Within HSE06, a vacancy–N defect pair (Vac_Y–N_O) in cubic yttrium sesquioxide (charge -3, spin 1/2, on the Y site with 6 O at a mean 2.28 Å, about C1 symmetry, nucleus: Y with 1 N at 2.23 Å and 5 O at 2.23 to 2.43 Å, 2.23 Å from the atom with the most spin) (remark: the isotropic part lacks core polarization) is found to have an isotropic part of the ⁸⁹Y hyperfine tensor of 9.96 MHz and an anisotropic ⁸⁹Y hyperfine parameter b (A∥ = a + 2b) of -0.64 MHz.
An Y–Sn defect pair (Y_Hf–Sn_Hf) in m-hafnium(IV) oxide (charge +1, spin 1, about C1 symmetry, nucleus: Y with 7 O at 2.20 to 2.38 Å, part of the defect, 2.25 Å from the atom with the most spin) was studied in DD-PBE0 on HSE06 geometries (remark: the isotropic part lacks core polarization), where its isotropic part of the ⁸⁹Y hyperfine tensor equals -3.05 MHz and its anisotropic ⁸⁹Y hyperfine parameter b (A∥ = a + 2b) equals -1.36 MHz.